First-principles data

Calculations on C-site Pb (PbC) in 4H-silicon carbide (P6<sub>3</sub>mc) (4H polytype, C(h) site, q = 0) with hybrid DFT (HSE06) (remark: from a small supercell, whose images affect the defect strongly) yield an on-site force constant of Pb along the softest direction of 26.3 eV/Å², an on-site IFC of Pb (intermediate axis) of 27.3 eV/Å² and an on-site force constant of Pb along the stiffest direction of 27.3 eV/Å².